DFT results

Ag15In4Bi (space group P4/mmm), neutral Ag vacancy (site 3 of 6), 40-atom cell, from the pure elements by OFR2 (remark: doubtful: it includes the strain energy of another functional's geometry) -> formation energy 0.68 eV
K5PtAuO2 (space group P4/mmm), neutral H interstitial, 36-atom cell, from the pure elements by PET-OMat-S (machine-learned potential) -> formation energy -0.10 eV